DFT results

1. cubic Sr2AlSbO6 (space group Fm-3m): r2SCAN mean atomic volume 12 Å³/atom